{"compound": "Mg5Pt6Al", "space_group": "Immm", "method": "MACE-MPA-0 (machine-learned potential)", "volume [Å^3/atom]": 15.6}